Simulation summary

- (NH2 + H)/Si(100)-(2×1) (1 NH2 and 1 H per dimer, all NH2 on the same side of the row), reaction [C4H9S]* + HfCl4 → Cl* + [C4H9S]HfCl3 at a full inhibitor layer of butanethiol (bound by BuSH + NH2* → C4H9S* + NH3; 3.4 per nm²), cell footprint 1.18 nm², gas pressure set to 10 Pa: transition-state theory on HSE06-D3(BJ)//r²SCAN+rVV10 (remark: not checked against measurements; the separated products may be too high; with estimated vibrations) Arrhenius desorption energy E_des of the gaseous product, T = 250 °C 1.07 eV, log10 of the rate coefficient for desorption of the gaseous product in s⁻¹ at 250 °C 9.1
- bare (100) face of TiN, reaction [C4H9S]* + GaCl3 → Cl* + [C4H9S]GaCl2 at a full inhibitor layer of butanethiol (bound by BuSH → C4H9S* + ½ H2; 5.6 per nm²), cell footprint 1.78 nm², gas pressure set to 10 Pa: transition-state theory on r²SCAN+rVV10 (remark: not checked against measurements; in the adsorbed product the ligand only bridges to the surface; other bonds change too; the reference layer relaxed to a lower form; with estimated vibrations) Arrhenius desorption energy E_des of the gaseous product, T = 250 °C 1.28 eV, log10 of the pre-exponential factor for product desorption in s⁻¹ at 250 °C 19.6, log10 of the rate coefficient for desorption of the gaseous product in s⁻¹ at 250 °C 7.2